Computed values

When LaBaTeS in C2/m is calculated with PET-OMAD-S (machine-learned potential), the VRH shear modulus G is 21.61 GPa, the Young's modulus (Voigt–Reuss–Hill average) is 56.55 GPa, the maximum phonon frequency at Γ (simulation cell) is 205.1 cm^-1, the enthalpy of mixing ΔH<sub>mix</sub> from the R-3m end members BaLaTe<sub>2</sub> and BaLaS<sub>2</sub> is 43.70 meV atom⁻¹, the Poisson's ratio ν<sub>H</sub> in the Hill approximation is 0.309 and the polycrystalline longitudinal sound velocity is 3.694 km s⁻¹.
When MgHfCu4Zn2 in P4/mmm is calculated with MACE-MPA-0 (machine-learned potential), the VRH shear modulus G is 34.22 GPa, the Young's modulus (Voigt–Reuss–Hill average) is 92.38 GPa, the C<sub>11</sub> is 175.3 GPa, the C<sub>12</sub> is 47.64 GPa, the C<sub>13</sub> is 91.73 GPa and the C<sub>33</sub> is 113.4 GPa.
When Zn<sub>6</sub>CdO<sub>7</sub> in R3m is calculated with MACE-MPA-0 (machine-learned potential), the VRH shear modulus G is 35.62 GPa, the Young's modulus (Voigt–Reuss–Hill average) is 97.16 GPa, the C<sub>11</sub> is 178.5 GPa, the C<sub>12</sub> is 89.64 GPa, the C<sub>13</sub> is 81.89 GPa and the C<sub>33</sub> is 209.2 GPa.
When GaTi<sub>4</sub>N<sub>2</sub>S in P-6m2 is calculated with MACE-MPA-0 (machine-learned potential), the VRH shear modulus G is 108.8 GPa, the Young's modulus (Voigt–Reuss–Hill average) is 268.6 GPa, the C<sub>11</sub> is 303.3 GPa, the C<sub>12</sub> is 85.23 GPa, the C<sub>13</sub> is 110.9 GPa and the C<sub>33</sub> is 301.0 GPa.
We ran SevenNet-l3i5+D3(BJ) (machine-learned potential) on CuAcSO<sub>6</sub> in P312 and found that its VRH shear modulus G is 42.40 GPa, its Young's modulus (Voigt–Reuss–Hill average) is 115.4 GPa, its C<sub>11</sub> is 215.8 GPa, its C<sub>12</sub> is 125.2 GPa, its C<sub>13</sub> is 91.71 GPa and its C<sub>33</sub> is 205.1 GPa.
We ran LDA on LaCu2BiO2Se2 in P4mm and found that its VRH shear modulus G is 29.20 GPa, its Young's modulus (Voigt–Reuss–Hill average) is 79.04 GPa, its C<sub>11</sub> is 171.6 GPa, its C<sub>12</sub> is 59.77 GPa, its C<sub>13</sub> is 65.31 GPa and its C<sub>33</sub> is 105.6 GPa.
We ran PBEsol on Ag2ZnSiSe4 in Pc and found that its VRH shear modulus G is 18.49 GPa, its Young's modulus (Voigt–Reuss–Hill average) is 50.30 GPa, its maximum phonon frequency at Γ (simulation cell) is 404.2 cm^-1, its Poisson's ratio ν<sub>H</sub> in the Hill approximation is 0.360, its polycrystalline longitudinal sound velocity is 3.916 km s⁻¹ and its shear sound speed (polycrystalline) is 1.830 km s⁻¹.
We ran MACE-MPA-0 (machine-learned potential) on In<sub>2</sub>Mg<sub>6</sub>N in P4/mmm and found that its VRH shear modulus G is 26.12 GPa, its Young's modulus (Voigt–Reuss–Hill average) is 66.76 GPa, its C<sub>11</sub> is 76.19 GPa, its C<sub>12</sub> is 41.29 GPa, its C<sub>13</sub> is 37.19 GPa and its C<sub>33</sub> is 68.42 GPa.
We ran SevenNet-l3i5+D3(BJ) (machine-learned potential) on KGeF<sub>3</sub> in P2<sub>1</sub>/m and found that its VRH shear modulus G is 7.70 GPa, its Young's modulus (Voigt–Reuss–Hill average) is 19.95 GPa, its Poisson's ratio ν<sub>H</sub> in the Hill approximation is 0.295, its polycrystalline longitudinal sound velocity is 2.936 km s⁻¹, its shear sound speed (polycrystalline) is 1.582 km s⁻¹ and its elastic Debye temperature θ<sub>D</sub> is 199.9 K.
We ran PET-OMat-S (machine-learned potential) on AlZn<sub>2</sub>AgTe<sub>4</sub> in I-42m and found that its VRH shear modulus G is 18.33 GPa, its Young's modulus (Voigt–Reuss–Hill average) is 47.98 GPa, its C<sub>11</sub> is 58.03 GPa, its C<sub>12</sub> is 34.26 GPa, its C<sub>13</sub> is 34.04 GPa and its C<sub>33</sub> is 56.01 GPa.
We ran PET-OMAD-S (machine-learned potential) on Al4BSb5 in R3m and found that its VRH shear modulus G is 28.98 GPa, its Young's modulus (Voigt–Reuss–Hill average) is 73.98 GPa, its C<sub>11</sub> is 93.42 GPa, its C<sub>12</sub> is 32.65 GPa, its C<sub>13</sub> is 32.79 GPa and its C<sub>33</sub> is 114.5 GPa.
We ran LDA on PbCoNb in F-43m and found that its VRH shear modulus G is 69.55 GPa, its Young's modulus (Voigt–Reuss–Hill average) is 183.3 GPa, its C<sub>11</sub> is 300.7 GPa, its C<sub>12</sub> is 101.6 GPa and its C<sub>44</sub> is 54.51 GPa.
When Ga<sub>5</sub>HfZr<sub>2</sub> in I4mm is calculated with PET-OMat-S (machine-learned potential) (remark: doubtful: the cell is unstable against strain in DFT), the VRH shear modulus G is 21.86 GPa, the Young's modulus (Voigt–Reuss–Hill average) is 61.22 GPa, the C<sub>11</sub> is 133.3 GPa, the C<sub>12</sub> is 87.75 GPa, the C<sub>13</sub> is 82.02 GPa and the C<sub>33</sub> is 148.9 GPa.
When WHf<sub>2</sub> in C2/m is calculated with PET-OMat-S (machine-learned potential), the VRH shear modulus G is 48.27 GPa, the Young's modulus (Voigt–Reuss–Hill average) is 128.2 GPa, the Poisson's ratio ν<sub>H</sub> in the Hill approximation is 0.328, the polycrystalline longitudinal sound velocity is 3.554 km s⁻¹, the shear sound speed (polycrystalline) is 1.797 km s⁻¹ and the elastic Debye temperature θ<sub>D</sub> is 220.9 K.
We ran PBEsol on Cs2Pd2PtSe4 in Fmmm and found that its VRH shear modulus G is 8.81 GPa, its Young's modulus (Voigt–Reuss–Hill average) is 22.98 GPa, its maximum phonon frequency at Γ (simulation cell) is 249.5 cm^-1, its enthalpy of mixing ΔH<sub>mix</sub> from the Fmmm end members Cs<sub>2</sub>Pt<sub>3</sub>Se<sub>4</sub> and Cs<sub>2</sub>Pd<sub>3</sub>Se<sub>4</sub> is -2.686 meV atom⁻¹, its Poisson's ratio ν<sub>H</sub> in the Hill approximation is 0.305 and its polycrystalline longitudinal sound velocity is 2.208 km s⁻¹.
When CdSrCs<sub>2</sub>Br<sub>6</sub> in Fm-3m is calculated with PBEsol, the VRH shear modulus G is 9.36 GPa, the Young's modulus (Voigt–Reuss–Hill average) is 24.81 GPa, the C<sub>11</sub> is 47.07 GPa, the C<sub>12</sub> is 11.97 GPa and the C<sub>44</sub> is 5.97 GPa.
When BeRbK<sub>3</sub>Sb<sub>2</sub> in R3m is calculated with PBEsol, the VRH shear modulus G is 6.01 GPa, the Young's modulus (Voigt–Reuss–Hill average) is 15.74 GPa, the C<sub>11</sub> is 24.37 GPa, the C<sub>12</sub> is 8.88 GPa and the C<sub>13</sub> is 5.46 GPa.
When Cs4SSe in R-3m is calculated with PET-OMAD-S (machine-learned potential), the VRH shear modulus G is 3.57 GPa, the Young's modulus (Voigt–Reuss–Hill average) is 9.85 GPa, the C<sub>11</sub> is 18.73 GPa, the C<sub>12</sub> is 10.74 GPa, the C<sub>13</sub> is 11.49 GPa and the C<sub>33</sub> is 17.37 GPa.
We ran PBEsol on Mo<sub>2</sub>CSi in Imm2 and found that its VRH shear modulus G is 134.2 GPa, its Young's modulus (Voigt–Reuss–Hill average) is 348.9 GPa, its Poisson's ratio ν<sub>H</sub> in the Hill approximation is 0.300, its polycrystalline longitudinal sound velocity is 7.582 km s⁻¹, its shear sound speed (polycrystalline) is 4.051 km s⁻¹ and its elastic Debye temperature θ<sub>D</sub> is 592.1 K.
We ran PBEsol on Rb3NaAuICl2 in Pm and found that its VRH shear modulus G is 6.65 GPa, its Young's modulus (Voigt–Reuss–Hill average) is 17.32 GPa, its Poisson's ratio ν<sub>H</sub> in the Hill approximation is 0.303, its polycrystalline longitudinal sound velocity is 2.454 km s⁻¹ and its shear sound speed (polycrystalline) is 1.306 km s⁻¹.
We ran PET-OMAD-S (machine-learned potential) on Al<sub>2</sub>Sc<sub>3</sub>N<sub>5</sub> in I4/mmm and found that its VRH shear modulus G is 168.2 GPa, its Young's modulus (Voigt–Reuss–Hill average) is 398.5 GPa, its C<sub>11</sub> is 450.3 GPa, its C<sub>12</sub> is 58.11 GPa, its C<sub>13</sub> is 121.3 GPa and its C<sub>33</sub> is 394.2 GPa.
We ran EAM (force field) on FePtPdNi5 in P4/mmm and found that its VRH shear modulus G is 49.16 GPa, its Young's modulus (Voigt–Reuss–Hill average) is 134.2 GPa, its C<sub>11</sub> is 228.7 GPa, its C<sub>12</sub> is 132.7 GPa, its C<sub>13</sub> is 157.5 GPa and its C<sub>33</sub> is 165.6 GPa.
When Ga9NAs8 in P31m is calculated with PET-MAD-S 1.6+D3(BJ) (machine-learned potential), the VRH shear modulus G is 45.06 GPa, the Young's modulus (Voigt–Reuss–Hill average) is 112.1 GPa, the C<sub>11</sub> is 140.0 GPa, the C<sub>12</sub> is 42.95 GPa, the C<sub>13</sub> is 34.18 GPa and the C<sub>33</sub> is 153.4 GPa.
When Co<sub>2</sub>Mo in Immm is calculated with PET-OMat-S (machine-learned potential), the VRH shear modulus G is 98.34 GPa, the Young's modulus (Voigt–Reuss–Hill average) is 256.7 GPa, the Poisson's ratio ν<sub>H</sub> in the Hill approximation is 0.305, the polycrystalline longitudinal sound velocity is 5.995 km s⁻¹, the shear sound speed (polycrystalline) is 3.174 km s⁻¹ and the elastic Debye temperature θ<sub>D</sub> is 459.8 K.